DFT results

- Al2BAs3 (Imm2), (010) surface, 22.8 Å film: HSE06 surface energy 1.04 J/m²